DFT-r2SCAN predicts that Sc<sub>3</sub>ZnN [Imma] has an interband ε2 (3 eV) of 13 and an interband ε2 (5 eV) of 7.5.

DFT-r2SCAN gives Ni8Al2Sn [C2/m] a states at Fermi level with spin-orbit coupling of 0.76 per eV per atom.

DFT-r2SCAN predicts that CaZrPt [P4/nmm] has a reflectance (450 nm) of 26 %, a reflectance (550 nm) of 53 %, a reflectance (633 nm) of 51 % and a reflectance (650 nm) of 51 %.

DFT-r2SCAN predicts that Pd<sub>15</sub>InBi<sub>4</sub> [P4/mmm] has a colour CIELAB (L*) of 85, a colour CIELAB (a*) of 0.00, a colour CIELAB (b*) of 2 and a colour CIELAB (C*) of 2.

DFT-r2SCAN predicts that In<sub>8</sub>GaBi<sub>2</sub> [C2/m] has an electrons per atom (filled shells, In 5s) of 1.3, a band centre from the Fermi level (filled shells, In 5s) of -4.80 eV, an electrons per atom (filled shells, In 5p) of 1.7, a band centre from the Fermi level (filled shells, In 5p) of -3.46 eV, an electrons per atom (filled shells, Ga 4s) of 1.2 and a band centre from the Fermi level (filled shells, Ga 4s) of -5.89 eV.

DFT-r2SCAN gives Nb<sub>4</sub>FeC<sub>2</sub> [Cmcm] an electrons per atom (filled shells, Nb 4d) of 4.1, a band centre from the Fermi level (filled shells, Nb 4d) of -3.01 eV, an electrons per atom (filled shells, Fe 3d) of 6.7, a band centre from the Fermi level (filled shells, Fe 3d) of -2.44 eV, an electrons per atom (filled shells, C 2p) of 3.2 and a band centre from the Fermi level (filled shells, C 2p) of -4.30 eV.

DFT-r2SCAN predicts that Cs<sub>2</sub>Rb<sub>3</sub>AtO<sub>6</sub> [C2/m] has a distance to the next valence band of 0.00 eV.

DFT-r2SCAN predicts that Sr<sub>2</sub>Sn(Se<sub>4</sub>)(OH)<sub>6</sub>·6H<sub>2</sub>O [P-1] has a r2SCAN gap without the coupling of 0.82 eV.

r²SCAN+U predicts that Ra<sub>2</sub>CrTaO<sub>6</sub> [Fm-3m] has a mean Bader charge (Ra) of 1.62 e, a mean Bader charge (Cr) of 1.90 e, a mean Bader charge (Ta) of 2.93 e and a mean Bader charge (O) of -1.34 e.

r²SCAN+rVV10 predicts that NaCdSb [Pnma] has a mean Bader charge (Na) of 0.84 e, a mean Bader charge (Cd) of 0.23 e and a mean Bader charge (Sb) of -1.07 e.

DFT-r2SCAN gives Sr2NpO2N2 [I4/mmm] an electrons per atom (filled shells, Np 6d) of 1.9, a band centre from the valence band top (filled shells, Np 6d) of -3.85 eV, an electrons per atom (filled shells, Np 5f) of 3.8, a band centre from the valence band top (filled shells, Np 5f) of -1.78 eV, an electrons per atom (filled shells, O 2p) of 5.0 and a band centre from the valence band top (filled shells, O 2p) of -3.04 eV.

DFT-r2SCAN predicts that WMn<sub>2</sub>P<sub>12</sub> [C2/c] has a cohesive energy with spin-orbit coupling of 3.97 eV/atom.

DFT-r2SCAN gives Sc<sub>4</sub>CoRh<sub>2</sub>Au [R-3m] a magnetic moment of 0.00 μB/atom.

DFT-r2SCAN gives KMoTeO6 [P-31c] a Curie Weiss temperature of -194 K.

DFT-r2SCAN predicts that Pd<sub>4</sub>PtIn [Cmmm] has an interband ε2 (3 eV) of 11 and an interband ε2 (5 eV) of 5.6.

r²SCAN+rVV10 gives HgGaI [P3m1] a nearest neighbours (Hg–Ga) of 2.90 Å and a nearest neighbours (Ga–I) of 3.11 Å.